(101) surface of α-cristobalite SiO2 with 4.9 Q³ silanols/nm², band of the Si-O stretch of O bonded to Al and Si (mixed with the Al-O stretch of O bonded to Al and Si; one mode per cell) at the reacting site after the step O-SiMe3* + Al2Me6 → O-Al2Me5* + SiMe4 (earlier: SiMe3(NMe2) binds at O-H and loses NMe2 as HNMe2), 1.6 nm² cell
functional: rev-vdW-DF2
remark: the product may have lower forms
avg. bond length (stretching bonds): 1.600 Å

SnO2 (P42/mnm) with V on 4.17% of the Sn sites (1.1×10²¹ cm⁻³), periodic array of neutral dopants, at the undoped r2SCAN lattice, no spin-orbit coupling
functional: HSE06 on r²SCAN geometries
remark: not checked against measurements
E − E_VBM of the second-lowest minority-spin V d level in the conduction band, band average: 5.00 eV
lower edge of the second-lowest minority-spin V d band in the conduction band relative to the VBM: 4.78 eV
highest energy of the second-lowest minority-spin vanadium d level in the conduction band above the valence-band top: 5.09 eV
occupation of the second-lowest minority-spin V d level in the CB: 0.0 %
localisation on V of the next-to-lowest minority-spin V d level in the conduction band: 62 %

perovskite SrZrO3 with 1 In substituting for Zr and 1 H interstitial per 8 formula units, lowest arrangement found, stress-free, space group P1
functional: PBEsol
remark: not checked against measurements
lowest zone-centre optical mode frequency (41-atom cell, LO–TO splitting neglected): 68 cm^-1
maximum zone-center optical frequency ω_max for the 41-atom cell excluding LO-TO splitting: 3238 cm^-1

amorphous In2O3, O atom (bonded to 4 In; 2.26 Å from the defect) at interstitial H (charge -1; as a hydroxyl; nearest metals In at 2.6 Å, In at 2.7 Å, In at 2.7 Å, In at 2.9 Å and In at 2.9 Å)
functional: r2SCAN
remark: such values missed their lab check; a learned potential made the glass; metals trap two of the electrons, and in HSE06 such forms are almost never as stable as charge +1; includes a lasting rearrangement of the glass; the sign means little, as η is near 1
¹⁷O quadrupole coupling constant (C_Q): -1.82 MHz
asymmetry parameter of the nuclear quadrupole interaction: 0.90

CHCCHCHCHO(a) → CHCCHCHCO(a) + H(a) on the Pt(111) facet
functional: r²SCAN+rVV10//rev-vdW-DF2
remark: the same calculation in rev-vdW-DF2 missed its lab check
Ea from the adsorbed reactant: 0.49 eV
transition-state energy relative to the gas-phase reactant: -3.49 eV

diamond-cubic Ge in Fd-3m, Ga on Ge's site next to S on Ge's site, net spin 1 μB at charge 0 and 0 μB at charge -1
functional: HISS
remark: it has rearranged away from the named sites; this method missed its lab check
(0/-) defect level above the top of the valence band: 0.88 eV
(0/-) defect level below the bottom of the conduction band: 0.18 eV

Si(110), with one H on each top Si atom, C atom (in C5H3F6O2; bonded to 2 C and O) of reacted hexafluoroacetylacetone (enol) (turned into C5H3F6O2 (with H from the slab, on Si)), coverage 0.80 per nm²
functional: r²SCAN ΔSCF on r²SCAN+rVV10 geometries
remark: not checked against measurements; other products may be lower
initial-state part of the C 1s shift (relative to C bonded to O and 2 C in gaseous Hhfac, 1.31, 1.36 and 1.52 Å from its heavy neighbours): -1.27 eV

amorphous In-Ga-O with In:Ga = 2:1, O atom (bonded to 3 In and 1 Ga; 2.75 Å from the defect) at interstitial H (charge -1; as H on metal; nearest metals Ga at 1.8 Å, In at 1.9 Å, Ga at 2.5 Å, Ga at 2.9 Å and Ga at 3.1 Å)
functional: r2SCAN
remark: not checked against measurements; a learned potential made the glass; usually not the lowest form at this charge; without the cell's charged background, about 0.2 eV higher per unit of positive charge; with the core hole its sign may differ
initial-state ΔBE(O 1s) vs. the O mean in the defect-free film: 0.27 eV
defect-induced initial-state shift in the O 1s binding energy of the same atom: -0.11 eV

Ga-doped MgZnO2 (Pmc2₁) with 3.12% of the Zn sites replaced by Ga (6.6×10²⁰ cm⁻³), ordered alloy, periodic array of neutral dopants, at the undoped r2SCAN lattice, no spin-orbit coupling
functional: TASK on r²SCAN geometries
remark: the same calculation in HSE06 missed its lab check
Fermi level position above the VBM: 4.369 eV
energy upshift ΔE of the fundamental absorption edge: 0.596 eV
optical effective mass of the conduction electrons: 0.457 m0
unscreened plasma frequency: 1.41 eV

adsorbate-free TiN(100), ordered monolayer of the amine C10H6F17N (R-NH2 → RNH2*, R = 1H,1H,2H,2H-perfluorodecyl), 3.2 molecules per nm², 2 per cell
functional: rev-vdW-DF2
remark: this kind of calculation missed its lab check; such changes were mostly too negative
ΔΦ: -0.40 eV

a-InGaZnO (In:Ga:Zn = 4:1:1), In atom (bonded to 6 O at 2.13 to 2.46 Å), defect-free, quenched sample 6
functional: LAK on r²SCAN geometries
remark: such values missed their lab check, which had only other elements; a learned potential made the glass
C_Q (e²qQ/h) of ¹¹⁵In: 200 MHz

AlN:Ca,Ti (16.7 and 16.7 cat%, respectively), layered hexagonal structure with the layers fixed flat, clamped to the wurtzite phase's (0001) plane at -1% biaxial strain, one quasi-random Al32Ca8Ti8N48 cell
functional: PBEsol
remark: not checked against measurements
unit-cell dimension a: 3.222 Å
unit-cell dimension along the c axis: 4.558 Å